Relaxed structures from a DFT study of interstitial H near the interface of ZrO2/SiO2 on Si(001)

They can include metastable forms and reference structures, such as a clean host or a free molecule. Learned potentials proposed many of the starting structures, and made any amorphous part.

A periodic cell (H5O130Si122Zr33, charge -1), relaxed in r2SCAN:
290
Lattice="10.8885 0 0 0 10.8885 0 1.0815 -0.3679 38.1182" pbc="T T T"
O 2.869 2.733 0.186
O 8.33 8.119 0.246
Si 4.047 3.861 0.304
Si 9.471 9.278 0.291
Si 1.602 1.739 0.437
Si 2.011 7.049 0.395
Si 4.116 9.389 0.448
Si 7.208 6.978 0.523
Si 7.522 1.804 0.586
Si 9.196 3.583 0.633
Si 2.837 0.055 1.638
Si 0.255 8.152 1.567
Si 8.493 0.027 1.742
Si 5.688 2.786 1.677
Si 3.04 5.465 1.743
Si 8.317 5.388 1.823
Si 5.644 8.199 1.778
Si 0.114 2.765 1.883
Si 4.286 1.379 3.001
Si 9.798 6.796 3.023
Si 1.543 9.531 3.026
Si 1.576 4.158 3.098
Si 7.048 9.577 3.078
Si 9.796 1.296 3.224
Si 6.94 4.104 3.188
Si 4.352 6.803 3.157
Si 5.641 0.028 4.415
Si 2.942 2.737 4.405
Si 2.924 8.188 4.417
Si 8.418 8.166 4.399
Si 8.362 2.706 4.472
Si 0.227 5.489 4.468
Si 0.269 10.835 4.522
Si 5.657 5.465 4.564
Si 1.621 1.369 5.819
Si 6.995 1.36 5.816
Si 4.265 4.077 5.835
Si 9.748 4.089 5.807
Si 1.582 6.842 5.815
Si 7.072 6.833 5.836
Si 4.299 9.539 5.796
Si 9.75 9.495 5.828
Si 8.376 -0.009 7.149
Si 2.964 0.013 7.194
Si 0.228 2.723 7.166
Si 5.65 2.725 7.174
Si 8.406 5.445 7.197
Si 2.923 5.467 7.17
Si 0.22 8.154 7.199
Si 5.675 8.186 7.172
Si 9.731 1.354 8.514
Si 1.577 4.108 8.529
Si 7.013 4.076 8.536
Si 4.31 6.802 8.531
Si 1.585 9.522 8.537
Si 7.043 9.538 8.542
Si 4.33 1.371 8.561
Si 9.759 6.8 8.574
Si 5.709 0.015 9.909
Si 11.071 -0.029 9.87
Si 8.36 2.699 9.893
Si 2.971 2.776 9.875
Si 5.664 5.437 9.905
Si 11.111 5.433 9.925
Si 2.966 8.172 9.898
Si 8.382 8.165 9.919
Si 1.579 1.372 11.114
Si 9.696 4.074 11.241
Si 4.373 9.524 11.243
Si 7.04 1.349 11.332
Si 4.334 4.091 11.317
Si 1.601 6.808 11.259
Si 7.008 6.801 11.271
Si 9.719 9.525 11.309
Si 2.987 0.08 12.443
Si 11.075 2.645 12.476
Si 8.353 5.444 12.634
Si 2.979 5.499 12.649
Si 11.123 8.159 12.621
Si 8.342 -0.053 12.741
Si 5.692 2.716 12.712
Si 5.7 8.165 12.681
Si 1.541 4.028 13.758
Si 1.691 9.594 13.776
Si 4.291 1.3 13.988
Si 9.804 1.307 13.969
Si 9.752 6.802 13.986
Si 7.029 4.098 14.097
Si 4.277 6.891 14.094
Si 7.019 9.467 14.209
Si 2.631 2.509 15.124
Si 10.955 5.168 15.133
Si 0.576 0.16 15.201
Si 8.75 2.937 15.251
Si 3.293 8.742 15.251
Si 5.104 10.38 15.291
Si 5.863 5.742 15.386
Si 8.264 7.831 15.521
O 1.578 1.371 15.651
O 9.86 4.065 15.719
O 7.075 6.753 15.802
H 0.855 5.792 16.216
O 3.04 3.346 16.451
O 8.227 2.142 16.574
O 11.21 10.201 16.581
H 5.375 -0.08 16.693
O 2.485 8.585 16.694
O 5.137 5.407 16.802
O 8.931 8.074 17.001
Si 1.3 9.319 17.559
O 6.474 3.491 17.87
Si 2.588 3.376 18.013
Si 7.872 2.686 18.067
O 1.069 3.977 18.143
O 10.041 5.896 18.061
Si 5.342 4.602 18.19
Si 9.799 7.487 18.264
O 11.244 8.218 18.263
O 2.666 1.878 18.578
O 9.215 3.475 18.551
O 3.844 4.181 18.685
Si 10.501 4.482 18.742
O 2.023 10.229 18.671
O 7.449 1.482 19.027
O 6.021 5.472 19.366
Si 2.044 0.728 19.522
O 9.022 7.752 19.676
O 11.395 1.185 19.794
O 6.577 10.032 19.96
O 9.111 0.045 20.342
Si 7.53 0.442 20.257
O 10.744 4.722 20.306
O 2.888 0.563 20.874
Si 6.403 5.149 20.918
Si 10.306 0.951 20.954
O 7.846 4.546 21.277
Si 9.185 7.997 21.283
Zr 5.937 8.802 21.374
O 5.265 4.131 21.515
O 9.719 2.302 21.632
O 6.322 6.643 21.57
O 7.129 1.07 21.681
O 10.339 8.977 21.668
O 3.233 5.746 21.754
O 4.106 8.211 21.942
Zr 9.822 4.396 21.989
O 9.307 6.592 22.116
O 7.827 8.583 22.065
O 2.799 3.142 22.184
O 1.536 7.728 22.212
O 11.081 0.345 22.27
Si 3.865 4.344 22.271
Si 2.98 7.171 22.465
O 5.304 10.313 22.641
Zr 3.161 1.015 22.809
H 11.172 3.169 22.962
O 11.382 5.235 23.213
Zr 0.689 9.27 23.191
Zr 7.579 6.605 23.367
O 2.599 9.95 23.378
Zr 6.588 0.852 23.588
O 4.899 1.972 23.631
Zr 10.442 1.598 23.853
O 1.716 1.693 23.94
O 3.829 4.549 23.925
O 6.476 4.993 23.948
O 8.424 2.038 24.043
O 8.902 4.872 24.031
Zr 1.705 3.832 24.149
O 3.31 7.19 24.134
O 5.859 7.601 24.104
Zr 4.434 9.202 24.242
O 10.658 -0.221 24.78
Zr 10.414 6.123 24.83
O 11.465 7.913 24.788
O 8.681 7.487 24.854
O 6.299 10.139 24.931
Zr 7.541 3.619 25.147
Zr 5.001 5.92 25.076
O 3.8 0.292 25.196
O 10.961 3.105 25.307
O 6.587 1.692 25.608
O 1.324 5.501 25.638
Zr 4.491 2.262 25.759
O 2.684 3.087 25.966
O 5.591 4.019 26.078
Zr 2.127 7.322 26.141
O 3.727 8.76 26.158
O 6.669 6.31 26.452
O 3.754 6.031 26.645
O 8.615 9.819 26.615
O 9.725 6.059 26.736
Zr 6.822 -0.173 26.827
Zr 10.545 10.489 26.836
Zr 8.273 7.63 26.874
O 1.502 0.837 27
O 1.289 9.172 27.007
Zr 3.057 10.497 27.031
O 7.994 3.777 27.063
O 9.946 1.518 27.16
Zr 0.938 2.796 27.194
O 4.701 0.982 27.47
O 6.475 8.893 27.689
Zr 6.487 4.952 28.025
O 1.871 6.902 28.207
O 9.955 7.993 28.158
O 7.275 1.167 28.309
O 10.396 3.98 28.333
O 2.246 3.789 28.455
Zr 8.913 2.526 28.556
O 4.89 3.735 28.646
Zr 3.348 5.505 28.648
O 7.991 6.228 28.71
Zr 9.936 5.926 28.886
O 5.187 6.451 29.005
O 2.817 9.693 29.014
O 10.618 10.39 29.006
Zr 11.708 8.571 29.116
Zr 5.593 1.908 29.332
Zr 5.777 8.378 29.537
O 0.848 1.925 29.553
O 7.291 3.485 29.572
O 5.398 10.538 29.827
O 3.706 1.536 30.048
O 11.028 7.015 30.293
Zr 2.322 2.994 30.36
O 9.213 1.876 30.476
O 2.836 5.15 30.545
O 7.388 8.262 30.563
Zr 3.581 10.39 30.689
Zr 10.868 0.514 30.75
O 9.539 4.665 30.946
O 0.959 9.417 31.049
O 4.444 8.523 31.106
O 5.841 2.506 31.434
Zr 7.905 3.262 31.576
O 1.939 0.914 31.802
O 1.048 3.71 31.886
Si 7.693 8.452 32.135
O 3.518 3.425 32.246
Si 10.57 4.534 32.169
O 7.066 4.971 32.273
Zr 11.156 7.932 32.314
O 9.156 7.907 32.423
O 9.863 0.085 32.478
O 2.409 7.253 32.456
O 7.422 9.994 32.529
Zr 2.512 5.215 32.649
Si 4.828 2.625 32.7
O 11.213 5.865 32.81
O 7.813 1.744 32.866
O 3.175 9.877 32.917
O 6.507 7.622 32.966
Si 8.397 0.27 33.127
O 4.244 1.158 33.109
Si 2.728 0.52 33.183
O 4.732 5.971 33.184
Zr 4.07 8.006 33.167
O 9.773 3.633 33.303
Si 6.377 5.973 33.298
O 5.437 3.334 34.047
O 11.199 8.744 34.151
O 1.91 0.821 34.514
O 2.404 5.229 34.63
O 7.193 5.859 34.715
O 8.268 0.085 34.758
Si 9.987 3.471 34.946
O 3.402 7.643 35.043
O 11.509 2.917 35.314
O 8.8 2.534 35.49
O 9.639 4.937 35.527
O 9.252 7.493 35.468
Si 1.955 1.982 35.647
O 3.488 2.564 35.556
Si 5.115 2.815 35.568
Si 2.427 6.478 35.649
Si 10.751 8.161 35.572
O 6.204 1.592 35.734
Si 8.483 6.082 35.682
Si 7.818 1.265 35.76
O 11.814 7.009 35.974
O 5.443 3.816 36.825
O 10.797 9.247 36.821
O 1.871 1.277 37.114
O 2.864 5.893 37.113
O 7.853 6.018 37.185
O 8.156 0.79 37.266
H 10.777 3.648 37.433
H 5.852 9.591 37.358
O 4.118 7.883 38.095

A periodic cell (H5O130Si122Zr33, charge -1), relaxed in r2SCAN:
290
Lattice="10.8885 0 0 0 10.8885 0 1.0815 -0.3679 38.1182" pbc="T T T"
O 2.86 2.732 0.185
O 8.318 8.118 0.246
Si 4.039 3.858 0.307
Si 9.462 9.274 0.294
Si 1.594 1.736 0.437
Si 2 7.042 0.398
Si 4.103 9.383 0.443
Si 7.2 6.974 0.524
Si 7.514 1.8 0.586
Si 9.186 3.58 0.631
Si 2.826 0.051 1.635
Si 0.243 8.146 1.567
Si 8.482 0.023 1.741
Si 5.678 2.78 1.675
Si 3.029 5.461 1.745
Si 8.308 5.383 1.823
Si 5.632 8.195 1.773
Si 0.103 2.761 1.88
Si 4.273 1.375 2.998
Si 9.785 6.792 3.023
Si 1.531 9.528 3.022
Si 1.562 4.155 3.096
Si 7.034 9.573 3.074
Si 9.783 1.294 3.221
Si 6.927 4.1 3.184
Si 4.34 6.801 3.155
Si 5.626 0.024 4.411
Si 2.928 2.733 4.401
Si 2.91 8.186 4.412
Si 8.402 8.163 4.395
Si 8.348 2.703 4.468
Si 0.213 5.485 4.466
Si 0.256 10.831 4.517
Si 5.643 5.462 4.559
Si 1.605 1.365 5.814
Si 6.979 1.358 5.81
Si 4.25 4.075 5.829
Si 9.732 4.086 5.803
Si 1.567 6.841 5.809
Si 7.056 6.83 5.83
Si 4.282 9.536 5.791
Si 9.735 9.493 5.822
Si 8.36 -0.011 7.141
Si 2.946 0.008 7.188
Si 0.21 2.719 7.16
Si 5.633 2.723 7.168
Si 8.388 5.442 7.191
Si 2.907 5.465 7.162
Si 5.657 8.181 7.165
Si 11.091 8.152 7.192
Si 9.711 1.353 8.508
Si 1.558 4.106 8.518
Si 6.996 4.073 8.531
Si 4.292 6.798 8.524
Si 1.566 9.518 8.532
Si 7.025 9.536 8.53
Si 4.309 1.369 8.551
Si 9.74 6.799 8.565
Si 5.691 0.014 9.893
Si 11.049 -0.031 9.863
Si 8.341 2.697 9.89
Si 2.949 2.774 9.863
Si 5.644 5.432 9.899
Si 11.089 5.429 9.912
Si 2.945 8.165 9.89
Si 8.36 8.164 9.907
Si 1.554 1.376 11.104
Si 9.677 4.077 11.235
Si 1.576 6.799 11.248
Si 4.356 9.523 11.224
Si 7.014 1.345 11.322
Si 4.312 4.085 11.308
Si 6.99 6.799 11.261
Si 9.693 9.524 11.299
Si 2.972 0.082 12.417
Si 11.053 2.648 12.473
Si 8.333 5.445 12.629
Si 2.951 5.486 12.637
Si 11.097 8.155 12.603
Si 8.312 -0.055 12.732
Si 5.666 2.709 12.706
Si 5.678 8.166 12.663
Si 1.666 9.599 13.734
Si 1.526 4.016 13.768
Si 4.261 1.29 13.98
Si 9.763 1.319 13.955
Si 9.732 6.806 13.982
Si 7.001 4.099 14.084
Si 4.246 6.891 14.063
Si 6.989 9.464 14.201
Si 2.602 2.481 15.139
Si 10.939 5.172 15.126
Si 0.532 0.154 15.153
Si 3.248 8.731 15.217
Si 8.72 2.952 15.254
Si 5.066 10.365 15.28
Si 5.825 5.745 15.359
Si 8.231 7.829 15.514
O 1.54 1.343 15.653
O 9.84 4.073 15.711
O 7.044 6.747 15.774
H 0.843 5.79 16.209
O 3.038 3.29 16.471
O 11.116 10.144 16.488
O 8.194 2.191 16.595
O 2.409 8.547 16.638
H 5.333 -0.096 16.683
O 5.084 5.426 16.769
O 8.869 8.061 17.009
Si 1.222 9.303 17.484
O 6.546 3.656 17.913
Si 2.621 3.35 18.044
O 10.033 5.896 18.034
Si 7.885 2.763 18.089
O 1.102 3.968 18.167
Si 5.332 4.694 18.192
O 11.186 8.228 18.247
Si 9.752 7.479 18.262
O 1.939 10.271 18.532
O 2.733 1.864 18.638
O 9.277 3.463 18.574
O 3.861 4.194 18.681
Si 10.537 4.505 18.732
O 7.413 1.586 19.057
O 5.928 5.649 19.347
Si 2.079 0.671 19.506
O 8.978 7.73 19.684
O 0.607 1.246 19.897
O 6.659 10.133 19.991
Si 7.559 0.575 20.301
O 10.757 4.81 20.291
O 9.16 0.275 20.399
O 2.891 0.226 20.81
Si 6.368 5.277 20.879
Si 10.415 1.037 21.06
O 7.846 4.641 21.096
Si 9.2 8.046 21.28
Zr 5.99 8.877 21.362
O 10.437 8.961 21.535
O 3.543 2.691 21.595
O 5.341 4.282 21.574
O 6.428 6.769 21.55
O 7.166 1.188 21.73
O 3.407 5.79 21.652
O 10.053 2.44 21.859
Zr 9.704 4.509 21.892
O 4.162 8.262 22.019
Si 3.779 4.232 22.14
O 7.885 8.706 22.088
O 9.319 6.662 22.171
O 1.578 7.641 22.218
O 11.052 0.288 22.355
H 2.19 4.111 22.398
Si 3.058 7.14 22.428
Zr 3.306 1.036 22.605
O 5.333 10.365 22.638
Zr 0.74 9.227 23.142
O 11.186 4.886 23.298
Zr 7.549 6.671 23.424
O 2.592 9.935 23.387
O 1.746 2.005 23.543
Zr 6.681 0.84 23.64
O 5.014 1.92 23.719
O 3.889 4.41 23.865
O 6.468 5.018 23.933
Zr 10.543 1.599 23.955
O 8.822 4.934 24.047
O 8.501 2.047 24.081
O 3.326 7.111 24.117
O 5.852 7.608 24.145
Zr 4.414 9.211 24.212
Zr 1.852 3.957 24.283
O 10.721 -0.187 24.829
Zr 10.38 6.119 24.826
O 11.472 7.894 24.76
O 8.696 7.535 24.878
Zr 4.984 5.871 25.035
O 6.255 10.138 24.969
Zr 7.542 3.633 25.142
O 3.727 0.298 25.215
O 11.056 3.028 25.344
O 1.31 5.524 25.632
O 6.664 1.667 25.665
Zr 4.538 2.205 25.748
O 2.731 3.025 26.02
O 5.606 4 26.067
Zr 2.136 7.338 26.136
O 3.725 8.741 26.135
O 6.676 6.294 26.437
O 3.74 5.992 26.627
O 8.61 9.816 26.621
O 9.725 6.039 26.714
Zr 6.807 -0.177 26.863
Zr 8.26 7.633 26.89
Zr 10.535 10.455 26.88
O 1.294 9.148 27.013
Zr 3.068 10.477 27.029
O 1.504 0.799 27.05
O 8.008 3.775 27.062
O 9.953 1.491 27.198
Zr 0.962 2.744 27.259
O 4.752 0.914 27.473
O 6.495 8.86 27.709
Zr 6.491 4.941 28.004
O 9.971 7.985 28.141
O 1.877 6.886 28.202
O 10.408 3.971 28.341
O 7.293 1.145 28.355
O 2.258 3.782 28.475
Zr 8.91 2.525 28.56
O 4.902 3.71 28.632
Zr 3.358 5.497 28.642
O 8.002 6.218 28.698
Zr 9.946 5.916 28.878
O 5.194 6.435 28.997
O 2.831 9.654 29.024
O 10.628 10.369 29.031
Zr 0.84 8.553 29.129
Zr 5.604 1.899 29.342
O 0.874 1.912 29.552
O 7.295 3.482 29.579
Zr 5.783 8.358 29.552
O 5.407 10.51 29.843
O 3.716 1.517 30.047
O 11.032 7.005 30.293
Zr 2.343 2.986 30.376
O 9.24 1.883 30.483
O 2.86 5.142 30.551
O 7.395 8.231 30.575
Zr 3.588 10.368 30.693
Zr 10.881 0.512 30.762
O 9.542 4.668 30.944
O 4.446 8.5 31.119
O 0.977 9.407 31.061
O 5.845 2.504 31.439
Zr 7.913 3.261 31.578
O 1.95 0.91 31.808
O 1.052 3.706 31.881
Si 7.699 8.439 32.145
Si 10.575 4.53 32.165
O 3.521 3.414 32.258
O 7.07 4.967 32.276
Zr 11.163 7.927 32.324
O 9.164 7.898 32.434
O 9.868 0.076 32.482
O 2.412 7.248 32.467
O 7.429 9.984 32.525
Si 4.836 2.618 32.708
Zr 2.518 5.211 32.652
O 11.219 5.859 32.811
O 7.818 1.735 32.859
O 3.186 9.871 32.924
O 6.512 7.615 32.981
Si 8.4 0.262 33.125
O 4.255 1.151 33.119
Si 2.74 0.514 33.188
O 4.735 5.964 33.19
Zr 4.076 7.999 33.18
O 9.776 3.629 33.298
Si 6.38 5.964 33.304
O 5.443 3.332 34.053
O 11.202 8.741 34.158
O 1.915 0.814 34.515
O 2.405 5.221 34.632
O 7.194 5.847 34.721
O 8.264 0.079 34.755
Si 9.988 3.465 34.942
O 3.402 7.633 35.053
O 11.509 2.91 35.309
O 8.798 2.529 35.483
O 9.642 4.931 35.524
O 9.251 7.486 35.47
Si 1.956 1.977 35.647
O 3.488 2.56 35.556
Si 5.115 2.812 35.572
Si 10.749 8.155 35.577
O 6.203 1.588 35.736
Si 8.485 6.074 35.684
Si 2.425 6.468 35.653
Si 7.817 1.26 35.758
O 11.812 7.001 35.975
O 5.44 3.813 36.829
O 10.793 9.241 36.824
O 1.866 1.274 37.112
O 2.856 5.881 37.117
O 7.853 6.008 37.186
O 8.156 0.786 37.263
H 10.764 3.644 37.43
H 5.837 9.585 37.352
O 4.104 7.878 38.094

A periodic cell (H5O130Si122Zr33, charge -1), relaxed in r2SCAN:
290
Lattice="10.8885 0 0 0 10.8885 0 1.0815 -0.3679 38.1182" pbc="T T T"
O 2.866 2.725 0.18
O 8.325 8.108 0.244
Si 4.041 3.855 0.299
Si 9.464 9.268 0.294
Si 1.6 1.729 0.435
Si 2.006 7.036 0.396
Si 4.112 9.374 0.428
Si 7.204 6.966 0.522
Si 7.518 1.794 0.585
Si 9.194 3.572 0.623
Si 2.837 0.044 1.621
Si 0.251 8.143 1.56
Si 8.49 0.019 1.738
Si 5.684 2.78 1.667
Si 3.038 5.456 1.739
Si 8.318 5.377 1.813
Si 5.64 8.191 1.764
Si 0.111 2.757 1.874
Si 4.284 1.369 2.984
Si 9.796 6.786 3.011
Si 1.544 9.523 3.009
Si 1.573 4.149 3.087
Si 4.352 6.795 3.144
Si 7.043 9.567 3.065
Si 9.795 1.288 3.212
Si 6.939 4.095 3.174
Si 5.638 0.019 4.397
Si 2.94 2.726 4.386
Si 2.923 8.18 4.396
Si 8.415 8.157 4.381
Si 8.36 2.697 4.454
Si 0.226 5.481 4.453
Si 5.657 5.457 4.546
Si 0.271 10.826 4.503
Si 1.62 1.358 5.798
Si 6.994 1.351 5.792
Si 4.265 4.067 5.811
Si 9.746 4.08 5.786
Si 1.582 6.835 5.792
Si 7.071 6.824 5.816
Si 4.296 9.529 5.773
Si 9.751 9.486 5.803
Si 8.378 -0.015 7.119
Si 0.226 2.713 7.139
Si 5.649 2.715 7.147
Si 2.925 5.46 7.14
Si 5.673 8.176 7.146
Si 2.962 0.001 7.168
Si 8.405 5.435 7.173
Si 0.22 8.146 7.171
Si 9.729 1.348 8.487
Si 4.33 1.357 8.528
Si 1.578 4.1 8.491
Si 7.012 4.065 8.506
Si 4.31 6.791 8.504
Si 9.762 6.791 8.541
Si 1.583 9.512 8.511
Si 7.046 9.529 8.503
Si 11.067 -0.038 9.839
Si 2.971 2.767 9.83
Si 5.715 0.002 9.868
Si 8.357 2.691 9.865
Si 5.665 5.425 9.874
Si 11.114 5.423 9.885
Si 2.965 8.16 9.868
Si 8.382 8.158 9.876
Si 1.577 1.37 11.068
Si 9.698 4.074 11.201
Si 1.598 6.793 11.223
Si 7.017 6.793 11.228
Si 4.385 9.509 11.199
Si 7.034 1.335 11.296
Si 4.334 4.07 11.276
Si 9.709 9.517 11.27
Si 3.006 0.083 12.375
Si 11.069 2.639 12.43
Si 2.979 5.471 12.6
Si 8.366 5.45 12.595
Si 5.709 8.146 12.639
Si 11.113 8.149 12.571
Si 8.328 -0.066 12.707
Si 5.688 2.699 12.678
Si 1.536 4.014 13.716
Si 1.703 9.59 13.672
Si 9.791 1.306 13.916
Si 4.283 1.282 13.957
Si 7.044 4.09 14.034
Si 4.296 6.843 14.033
Si 9.749 6.813 13.966
Si 7.004 9.454 14.181
Si 0.572 0.139 15.095
Si 2.612 2.485 15.084
Si 10.962 5.172 15.087
Si 3.27 8.673 15.137
Si 8.754 2.945 15.208
Si 5.883 5.705 15.347
Si 5.067 10.339 15.253
Si 8.248 7.836 15.511
O 1.56 1.341 15.606
O 9.866 4.07 15.67
O 7.069 6.741 15.778
H 0.861 5.791 16.171
O 3.024 3.337 16.4
O 11.161 10.104 16.413
O 8.204 2.187 16.537
O 2.382 8.392 16.51
H 5.329 -0.134 16.66
O 5.192 5.294 16.757
O 8.879 8.1 17.007
Si 1.278 9.239 17.375
Si 2.573 3.388 17.961
O 6.506 3.436 18.018
O 10.024 5.944 18.024
Si 7.945 2.68 18.066
O 1.092 4.067 18.091
Si 5.359 4.562 18.189
O 11.225 8.252 18.228
Si 9.778 7.528 18.255
O 2.153 10.201 18.311
O 2.537 1.893 18.514
O 9.283 3.505 18.489
O 3.854 4.131 18.651
Si 10.525 4.543 18.692
O 7.722 1.427 19.012
Si 2.011 0.591 19.296
O 5.958 5.525 19.341
O 11.308 0.761 19.618
O 9.054 7.781 19.701
O 6.848 10.121 20.087
O 10.751 4.761 20.262
Si 7.686 0.609 20.406
O 2.929 0.345 20.597
O 9.218 0.374 20.856
Si 6.425 5.181 20.867
Si 10.689 1.099 21.108
O 7.879 4.537 21.091
H 1.295 1.964 21.272
Si 9.243 8.018 21.312
Zr 6.045 8.813 21.327
O 5.35 4.148 21.535
O 6.976 1.385 21.631
O 6.4 6.649 21.563
O 10.407 8.992 21.686
O 3.374 5.812 21.769
Zr 9.751 4.48 21.909
O 10.122 2.441 21.998
O 4.172 8.294 21.973
O 9.367 6.606 22.143
O 7.899 8.566 22.121
O 2.88 3.252 22.178
O 1.594 7.692 22.239
Si 3.967 4.406 22.301
O 11.33 0.292 22.412
Zr 2.656 1.141 22.407
Si 3.076 7.225 22.479
O 5.582 10.212 22.64
O 11.32 4.898 23.235
Zr 0.75 9.23 23.224
O 2.635 10.053 23.337
Zr 7.586 6.681 23.425
Zr 6.511 0.957 23.52
O 4.728 1.848 23.636
O 1.536 1.965 23.879
O 3.894 4.596 23.959
O 8.86 4.91 24.017
O 6.464 5.049 23.958
Zr 10.405 1.608 24.06
O 8.389 2.07 24.064
O 3.358 7.241 24.148
O 5.904 7.652 24.168
Zr 4.425 9.316 24.216
Zr 1.865 3.919 24.269
O 10.635 -0.228 24.835
O 11.478 7.863 24.805
Zr 10.416 6.05 24.861
O 8.74 7.49 24.898
O 6.18 10.24 24.996
Zr 5.041 5.991 25.134
Zr 7.504 3.658 25.173
O 3.678 0.275 25.337
O 10.915 3.174 25.378
O 6.542 1.754 25.584
O 1.371 5.507 25.614
Zr 4.478 2.184 25.717
O 2.683 3.066 26.02
O 5.575 4.046 26.112
Zr 2.147 7.353 26.17
O 3.725 8.758 26.172
O 6.698 6.311 26.479
O 8.594 9.805 26.625
O 3.744 6.04 26.674
O 9.758 6.022 26.744
Zr 6.788 -0.182 26.849
Zr 8.288 7.633 26.906
Zr 10.519 10.453 26.907
O 1.281 9.158 27.046
O 1.465 0.82 27.066
O 7.991 3.774 27.087
Zr 3.044 10.48 27.097
O 9.911 1.496 27.152
Zr 0.919 2.773 27.24
O 4.738 0.957 27.502
O 6.486 8.878 27.715
Zr 6.476 4.927 28.043
O 1.85 6.88 28.226
O 9.958 7.984 28.164
O 7.27 1.163 28.321
O 10.382 3.954 28.368
O 2.222 3.783 28.482
Zr 8.891 2.505 28.571
O 4.87 3.732 28.684
Zr 3.343 5.489 28.666
O 8.002 6.213 28.718
Zr 9.936 5.898 28.907
O 5.186 6.438 29.021
O 10.596 10.37 29.045
O 2.799 9.634 29.091
Zr 11.706 8.546 29.159
Zr 5.576 1.895 29.332
O 11.719 1.909 29.578
O 7.279 3.474 29.583
Zr 5.78 8.356 29.559
O 5.4 10.513 29.847
O 3.689 1.508 30.049
O 11.015 6.99 30.316
Zr 2.314 2.974 30.377
O 9.194 1.859 30.495
O 2.829 5.138 30.566
O 7.39 8.229 30.585
Zr 3.597 10.368 30.726
Zr 10.855 0.501 30.787
O 9.526 4.65 30.959
O 4.46 8.501 31.142
O 0.912 9.396 31.089
O 5.826 2.488 31.44
Zr 7.889 3.242 31.59
O 1.928 0.891 31.82
O 1.035 3.688 31.898
Si 10.557 4.511 32.18
Si 7.681 8.43 32.158
O 3.503 3.4 32.259
O 7.052 4.955 32.28
Zr 11.139 7.906 32.344
O 9.845 0.085 32.51
O 2.397 7.233 32.472
O 9.142 7.885 32.459
O 7.409 9.975 32.536
Si 4.816 2.603 32.707
Zr 2.499 5.194 32.663
O 11.2 5.838 32.83
O 7.784 1.727 32.884
O 3.166 9.854 32.937
O 6.495 7.602 32.989
Si 8.373 0.256 33.143
O 4.234 1.132 33.113
Si 2.717 0.497 33.199
O 4.72 5.948 33.202
Zr 4.061 7.981 33.187
O 9.754 3.607 33.308
Si 6.366 5.951 33.311
O 5.427 3.314 34.051
O 11.195 8.732 34.17
O 1.9 0.798 34.528
O 2.389 5.208 34.644
O 7.185 5.833 34.724
O 8.238 0.063 34.771
Si 9.972 3.448 34.951
O 3.388 7.621 35.063
O 11.494 2.896 35.313
O 8.784 2.514 35.499
O 9.63 4.917 35.53
O 9.243 7.474 35.476
O 3.473 2.553 35.556
Si 5.101 2.804 35.572
Si 10.741 8.145 35.586
O 6.185 1.579 35.749
Si 1.943 1.968 35.652
Si 8.476 6.063 35.686
Si 2.412 6.456 35.662
Si 7.798 1.248 35.77
O 11.8 6.99 35.99
O 5.431 3.814 36.82
O 10.789 9.239 36.825
O 1.861 1.265 37.118
O 2.851 5.867 37.123
O 7.846 6 37.189
O 8.141 0.771 37.273
H 5.844 9.571 37.335
H 10.775 3.638 37.424
O 4.112 7.866 38.086
